DFT results

Be4I5Br3 (P1), biaxial ε∥ = -1.5%, (001) plane
functional: GLLB-SC
remark: doubtful
hole effective mass (harmonic mean over directions): 1.148 mₑ

InNbC2 (P63mc)
functional: DFT (PBEsol)
hole effective mass (harmonic mean over directions): 0.708 mₑ